Calculations on ZrAuGe2 (P4/mmm) with HSE06 yield an average DOS within approximately ±0.4 eV of the Fermi level of 0.340 states/eV per atom.

With PBEsol, we obtain for Al substituting for B in Mg2B (P-3m1) (1 in 18) an average DOS within approximately ±0.4 eV of the Fermi level of 0.328 states/eV per atom.

With r2SCAN+D3(BJ), we obtain for Ta2WMo2S10 (Cm) an average DOS within approximately ±0.4 eV of the Fermi level of 0.316 states/eV per atom.

Calculations on a neutral Ti vacancy in TiNbSn4 (I4/mcm) (24-atom cell) with PBEsol yield an average DOS within approximately ±0.4 eV of the Fermi level of 0.604 states/eV per atom.

With HSE12, we obtain for a neutral Ga-on-Zr antisite defect (Ga_Zr) (site 1 of 2) in Zr4AuGaN2 (P-6m2) (32-atom host supercell) an average DOS within approximately ±0.4 eV of the Fermi level of 0.304 states/eV per atom.

With LDA, we obtain for Ba2PtZn2 (C2/m) an average DOS within approximately ±0.4 eV of the Fermi level of 0.609 states/eV per atom.

With vdW-DF2, we obtain for antiperovskite La3InO (Pm-3m) an average DOS within approximately ±0.4 eV of the Fermi level of 0.757 states/eV per atom.

Calculations on Zr on the Hf site (Zr_Hf) (site 1 of 3) in Hf5N4 (R-3m) (1/20 substitution) with r2SCAN yield an average DOS within approximately ±0.4 eV of the Fermi level of 0.404 states/eV per atom.